First-principles data

Q: What does PBEsol give for La2PdSi3 in Pmm2 (+3% biaxial strain in the (001) plane, other dimensions held)?
A: The lowest zone-center optical phonon frequency (negative if imaginary) is 80.28 1/cm.

Q: What does PET-OMat-S (machine-learned potential) give for SnTi3O8 in No. 215 (lattice parameters set to Zr3SnO8 values)?
A: The lowest zone-center optical phonon frequency (negative if imaginary) is -213.3 1/cm.